Calculated properties

compound, symmetry, case, theory, result
NiSi64, R-3m, anion: Si, DFT (r2SCAN), energy of hydrolysis to SiH4 -1.74 eV per H₂O
AgCd₂GaO₄, "I4̄2m, #121", -, hybrid DFT (HSE06), calculated least direct gap 1.26 eV; calculated band gap with spin-orbit coupling 1.06 eV